Q: What does r2SCAN+U give for the (112) surface of α-FeSO4 (Cmcm) (ending in O over O)?
A: The local magnetic moment of the topmost Fe atoms is 3.39 Bohr magnetons.

Task: estimate the r2SCAN result for a (101)-oriented surface of CoIr (I4_1/amd) (Co-terminated, with Ir beneath).
Answer: local magnetic moment of the topmost Co atoms 2.14 Bohr magnetons

Task: estimate the r2SCAN+U result for the (10-2) surface of AgZnNiF6 (C2/c) (ending in F over 2 F, F, AgZnNi and 2 F).
Answer: local magnetic moment of the topmost Ni atoms 1.62 Bohr magnetons and local magnetic moment of the topmost Ag atoms 0.45 Bohr magnetons

Q: What does r2SCAN+U give for a (001)-oriented surface of SrV3O7 (Pmmn) (Sr-terminated, with 2 O, O and 2 V beneath)?
A: The local magnetic moment of the topmost V atoms is 0.70 Bohr magnetons.

Q: What does r2SCAN+U give for the (11-20) surface of La7Mo7O30 (R-3) (ending in O over O and La)?
A: The local magnetic moment of the topmost Mo atoms is 0.01 Bohr magnetons.

Task: estimate the r2SCAN+U result for a (0001)-oriented surface of MoF3 (R-3c) (terminated by half a plane of F, with Mo beneath).
Answer: local magnetic moment of the topmost Mo atoms 1.56 Bohr magnetons

Task: estimate the r2SCAN result for a (100)-oriented surface of Co3FeS4 (P-43m) (terminated by half a plane of Co, with 2 S beneath).
Answer: local magnetic moment of the topmost Co atoms 2.02 Bohr magnetons and local magnetic moment of the topmost Fe atoms 2.94 Bohr magnetons

Q: What does r2SCAN give for a (0001)-oriented surface of K2IrF6 (P-3m1) (K-terminated, with 3 F beneath)?
A: The local magnetic moment of the topmost Ir atoms is 0.52 Bohr magnetons.

Q: What does r2SCAN give for a (103)-oriented surface of V3Zn2 (I4/mmm) (V-terminated, with Zn, V and Zn beneath)?
A: The local magnetic moment of the topmost V atoms is 1.50 Bohr magnetons.

Task: estimate the r2SCAN result for a (101)-oriented surface of BaFe2As2 (I4/mmm) (terminated by half a plane of Ba, with Fe beneath).
Answer: local magnetic moment of the topmost Fe atoms 2.81 Bohr magnetons

Task: estimate the r2SCAN+U result for a (110)-oriented surface of thortveitite-type Mn2V2O7 (O-terminated, with O and Mn beneath).
Answer: local magnetic moment of the topmost Mn atoms 4.08 Bohr magnetons

Task: estimate the r2SCAN result for the (111) surface of Sr2BiIrO6 (P21/c) (ending in O over O and 2 O).
Answer: local magnetic moment of the topmost Ir atoms 0.70 Bohr magnetons